DFT results

DFT-r2SCAN run on MgF₂ (P4₂/mnm), rutile-type, [001] uniaxial tension, all other stress components relaxed finished: effective elastic modulus of the slowest sound wave at tensile strain ε = 15% = 16.3 GPa, effective elastic modulus of the slowest sound wave at tensile strain ε = 17.5% = 13.4 GPa